DFT results

MoP [P-6m2], freestanding 1.13-nm-thick (11-20)-oriented thin film, slab of 7 atomic layers, ordered F adlayer (5.6 atoms/nm²) on the top surface, 300 K, transport along [0001] / PBEsol on rescaled r2SCAN geometries (remark: not checked against measurements; functionals differ widely on its moments; for the clean film: very sensitive to the Fermi level) / ballistic conductance normalised by that of the bare film for the same transport direction 1.29
Co [P6<sub>3</sub>/mmc], freestanding 1.19-nm-thick (0001)-oriented thin film, slab of 6 atomic layers, ordered F adlayer (9.6 atoms/nm²) on the top surface, 300 K, transport along [11-20] / DFT-PBEsol (remark: not checked against measurements; for the clean film: a lower magnetic state may have been missed) / ballistic conductance normalised by that of the bare film for the same transport direction 0.759
Al<sub>2</sub>Cu [I4/mcm], freestanding 1.12-nm-thick (101)-oriented thin film, 18 atomic layers thick, terminated on each side by Al 0.34 Å above the next Cu plane before relaxation, ordered top-side Cl adsorption at 4.3×10¹⁴ atoms/cm², [1-1-1] transport at 300 K / RPBE on rescaled r2SCAN geometries (remark: not checked against measurements; for the clean film: partly reconstructed from the ideal cut) / ballistic conductance normalised by that of the bare film for the same transport direction 0.817
TaP [I4<sub>1</sub>md], freestanding 1.14-nm-thick (001)-oriented thin film, asymmetric slab of 8 atomic layers, ordered Cl adlayer (9 atoms/nm²) on the Ta-terminated top surface, 300 K, transport along the lower-conductivity in-plane <100> direction / PBEsol + non-self-consistent spin-orbit coupling on rescaled r2SCAN geometries (remark: not checked against measurements; for the clean film: functionals differ widely on its moments) / ballistic conductance normalised by that of the bare film for the same transport direction 0.584